Measurements on Tl (P63/mmc) find a work function of 3.84 eV (contact potential difference). the hcp elemental thallium(0001) surface was studied in DFT-r2SCAN, where its electron work function equals 3.6 eV. The (112) surface of Zr2Si (I4/mcm) was studied in DFT-r2SCAN, where its electron work function equals 3.3 eV. Within DFT-r2SCAN, the (110) surface of L12 Mn3Ge (Pm-3m) is found to have an electron work function of 4.0 eV. Within DFT-PBEsol, the Ti5ScN4(010) surface (Fddd, No. 70) is found to have an electron work function of 2.7 eV. The (0001) surface of KTiW3Si8N16 (P-6m2) was studied in DFT-r2SCAN, where its electron work function equals 0.9 eV. the Nb2S(011) surface (Cmcm, No. 63) was studied in r2SCAN+D4, where its electron work function equals 4.0 eV. Experiment gives Ta (bcc, Im-3m) a work function of 4.15 eV ((100) face, mean of published values). the tetragonal elemental tantalum(100) surface (P42/mnm, No. 136) was studied in DFT-r2SCAN, where its electron work function equals 3.9 eV. Within DFT-r2SCAN, the PaSc2CsS4(0001) surface (R-3m, No. 166) is found to have an electron work function of 1.9 eV. the Pt3Er(221) surface (Pm-3m, No. 221) was studied in DFT-r2SCAN, where its electron work function equals 4.2 eV. Within DFT-r2SCAN, the Al3Pd2Sm(20-21) surface (P6/mmm, No. 191) is found to have an electron work function of 4.0 eV. Within DFT-r2SCAN, the (101) surface of CaCu4Zn5In2 (P4/mbm) is found to have an electron work function of 4.0 eV. the AlCu(001) surface (Pnma, No. 62) was studied in DFT-r2SCAN, where its electron work function equals 4.7 eV.